α-cristobalite SiO2(101) with 4.9 single silanols per nm², band of the Si-O stretch of OH bonded to Si (mixed with the symmetric N-C stretch of CH3 bonded to N; the higher in wavenumber of 2 such; 2 modes per cell) at the reacting site after the step O-H* + Mo(NMe2)4 → O-Mo(NMe2)3* + HNMe2, 1.6 nm² cell by DFT (PBEsol) (remark: not checked against measurements; the product may have lower forms; rough, from few k-points) → infrared intensity (per cell, summed over both in-plane directions) 170 km/mol